{"formula": "calciborite (CaB2O4)", "sg": "Pccn", "xc": "DD-RSH-CAM", "calculated energy gap [eV]": 10.3}
{"formula": "LiLu3Mg2Ga3", "sg": "Amm2", "xc": "r²SCAN", "net magnetic moment μ [Bohr magnetons per atom]": 0.0}
{"formula": "LiCoVSiO6", "sg": "C2", "case": "gap: HSE06, wavelength: 589, thickness: 500", "xc": "r2SCAN+U with independent particles and HSE06's gap, at long wavelengths", "static refractive index in the independent-particle approximation": 1.98, "independent-particle birefringence Δn in the long-wavelength limit": 0.068}
{"formula": "WIrPt2", "sg": "Pmmn", "xc": "r²SCAN", "density [g cm⁻³]": 21.23, "signed distance to the hull of all other phases (positive above) [meV per atom]": 89, "atomisation energy per atom [eV per atom]": 6.85, "D(EF) [per eV per atom]": 0.72}